Task: estimate the r²SCAN result for MnGa4 (space group Im-3m).
Answer: theoretical density 6.42 g cm⁻³, ΔE vs. competing phases -36 meV atom⁻¹, cohesive energy 3.06 eV per atom and electronic DOS g(E_F) 0.22 per eV per atom

Q: What does r²SCAN give for WRh2 (space group Pnma)?
A: The theoretical density is 15.10 g cm⁻³, the ΔE vs. competing phases is -16 meV atom⁻¹, the cohesive energy is 6.55 eV per atom and the electronic DOS g(E_F) is 0.49 per eV per atom.

Task: estimate the r²SCAN+rVV10 result for SrCaSn (space group Pnma).
Answer: theoretical density 3.95 g cm⁻³, ΔE vs. competing phases -36 meV atom⁻¹ and cohesive energy 3.35 eV per atom

Task: estimate the r²SCAN+rVV10 result for Cd4TeS3 (space group I-42m).
Answer: theoretical density 5.14 g cm⁻³, ΔE vs. competing phases 23 meV atom⁻¹ and cohesive energy 2.83 eV per atom

Task: estimate the r²SCAN+rVV10 result for Ag2HgSnTe3S (space group Cm).
Answer: theoretical density 6.42 g cm⁻³, ΔE vs. competing phases 44 meV atom⁻¹ and cohesive energy 2.79 eV per atom

Q: What does r²SCAN give for K3MnO4 (space group I-42m)?
A: The theoretical density is 2.69 g cm⁻³, the ΔE vs. competing phases is 68 meV atom⁻¹ and the cohesive energy is 3.98 eV per atom.
Experimentally, K3MnO4 (phase not stated) has a density of 2.78 g/cm³.

Task: estimate the r²SCAN result for M'-type DyTaO4.
Answer: theoretical density 9.21 g cm⁻³ and ΔE vs. competing phases -67 meV atom⁻¹

Task: estimate the r²SCAN result for ZrGa (space group Cmcm).
Answer: theoretical density 6.95 g cm⁻³, ΔE vs. competing phases -53 meV atom⁻¹, cohesive energy 4.99 eV per atom and electronic DOS g(E_F) 0.54 per eV per atom